| Crystal | Space group | Case | Method | Result |
|---|---|---|---|---|
| hexagonal HgS (mercury sulfide) | #186 | (10-10) facet, 7.2 Å film | DFT-PBEsol | average nearest-neighbour interatomic distance 2.387 angstrom; separation of the film's two opposite outermost atomic planes 7.406 angstrom; minimum interatomic distance 2.309 angstrom |
| TiSi (titanium monosilicide) | - | (001)-oriented film, about 10 Å thick, with Al for the outermost Si | DFT-PBEsol | average nearest-neighbour interatomic distance 2.482 angstrom; thickness between the outermost atoms 9.617 angstrom; d<sub>NN</sub> between a substituted site and the rest of the film 2.499 angstrom |
| monoclinic Ta<sub>2</sub>Nb<sub>2</sub>CN<sub>3</sub> | #12 | (010) facet, 6.0 Å film | DFT-PBEsol | average nearest-neighbour interatomic distance 2.066 angstrom; separation of the film's two opposite outermost atomic planes 4.642 angstrom; minimum interatomic distance 1.994 angstrom |
| lautite (CuAsS) | - | (010) facet, 5.7 Å film | DFT-PBE | average nearest-neighbour interatomic distance 2.222 angstrom; separation of the film's two opposite outermost atomic planes 4.092 angstrom; minimum interatomic distance 2.176 angstrom |
| LiGaGe | P63mc | (11-20) surface, 10.5 Å film | DFT-PBEsol | average nearest-neighbour interatomic distance 2.578 angstrom; separation of the film's two opposite outermost atomic planes 8.832 angstrom; minimum interatomic distance 2.489 angstrom |
| monoclinic Ni<sub>3</sub>Al<sub>4</sub> | #12 | (001) facet, 9.1 Å film | DFT-PBEsol | average nearest-neighbour interatomic distance 2.377 angstrom; separation of the film's two opposite outermost atomic planes 7.417 angstrom; minimum interatomic distance 2.340 angstrom |
| tetragonal HfSnO<sub>4</sub> | #141 | (101) facet, 9.7 Å film | DFT-PBE | average nearest-neighbour interatomic distance 1.974 angstrom; separation of the film's two opposite outermost atomic planes 8.336 angstrom; minimum interatomic distance 1.912 angstrom |
| tetragonal GeTiO<sub>4</sub> | #113 | (100) facet, 4.6 Å film | DFT (r2SCAN) | average nearest-neighbour interatomic distance 1.814 angstrom; separation of the film's two opposite outermost atomic planes 4.093 angstrom; minimum interatomic distance 1.803 angstrom |
| rhombohedral PbSi<sub>4</sub>C<sub>4</sub>Sn | #160 | freestanding sheet, 1 layer | rev-vdW-DF2 | average nearest-neighbour interatomic distance 2.028 angstrom; thickness between the outermost atoms 13.20 angstrom; a-axis lattice constant 3.129 angstrom |
| tetragonal ordered In<sub>0.25</sub>Al<sub>0.75</sub>As | #139 | (100) facet, 13.4 Å film | DFT-PBEsol | average nearest-neighbour interatomic distance 2.595 angstrom; separation of the film's two opposite outermost atomic planes 11.16 angstrom; minimum interatomic distance 2.523 angstrom |
| rhombohedral BiSbSTe<sub>2</sub> | #160 | freestanding sheet, 2 layers | PBE+D3(BJ) | average nearest-neighbour interatomic distance 2.963 angstrom; thickness between the outermost atoms 16.70 angstrom; avg. interlayer spacing 9.753 angstrom |
| 1T-tin disulfide | - | freestanding sheet, 3 layers | PBE+D3(BJ) | average nearest-neighbour interatomic distance 2.583 angstrom; thickness between the outermost atoms 14.62 angstrom; avg. interlayer spacing 5.828 angstrom |
| B2 IrAl | #221 | (110) facet, 6.3 Å film | DFT-PBEsol | average nearest-neighbour interatomic distance 2.552 angstrom; separation of the film's two opposite outermost atomic planes 4.383 angstrom; minimum interatomic distance 2.512 angstrom |
| tetragonal CuSnO<sub>2</sub> | #99 | freestanding sheet, 3 layers | PBE+D3(BJ) | average nearest-neighbour interatomic distance 2.025 angstrom; thickness between the outermost atoms 10.21 angstrom; avg. interlayer spacing 4.331 angstrom |
| monoclinic ordered Ge<sub>0.5</sub>Si<sub>0.5</sub>O<sub>2</sub> | #4 | (001) facet, 7.0 Å film | DFT-PBEsol | average nearest-neighbour interatomic distance 1.643 angstrom; separation of the film's two opposite outermost atomic planes 6.514 angstrom; minimum interatomic distance 1.632 angstrom |
| graphite (C) | P63/mmc | sheet, 4 layers | rev-vdW-DF2 | average nearest-neighbour interatomic distance 1.423 angstrom; thickness between the outermost atoms 10.04 angstrom; avg. interlayer spacing 3.346 angstrom |